DFT results

Formula, Space group, Method, Density of states within about 0.2 eV of the Fermi energy [states/eV per atom]
PbGe7, "P3m1, No. 156", LDA, 0.114